crystal	space group	method	result
Tl2FeGaS4	C2	DFT-HSE06	calculated lowest direct bandgap 1.74 eV
TlAlO2	R32	DFT-HSE06	calculated lowest direct bandgap 3.77 eV
LuScW2N6	C2/c	DFT-HSE06	calculated lowest direct bandgap 3.35 eV; calculated fundamental gap including spin–orbit effects 3.09 eV
LiBaInAs2	P21/c	DFT-HSE06	calculated lowest direct bandgap 1.57 eV